DFT results

compound, space group, case, theory, remark, result
GeSi3, "P-4m2, #115", "Au_{Ge}, ordered phase of the alloy", r2SCAN, "may be far off, from a poor partition", Bader charge on Au for defect charge state q = 0 -1.20 e; Bader charge on Au for defect charge state q = -1 -1.37 e
InAl7N8, "Cm, #8", "Au_{Al}, chemically ordered alloy, 4b site, 4 N neighbors, mean bond length 1.90 Å", r2SCAN, this charge state isn't settled, Bader charge on Au for defect charge state q = +1 0.66 e; Bader charge on Au for defect charge state q = 0 0.51 e
ZnInGaO4, "R3m, #160", Au_{i}, r2SCAN, the guest may have taken a host atom's site, Bader charge on Au for defect charge state q = +3 1.10 e
ferroelectric orthorhombic ZrO2, -, Au_{i}, r2SCAN, the guest may have taken a host atom's site, Bader charge on Au for defect charge state q = -1 -0.50 e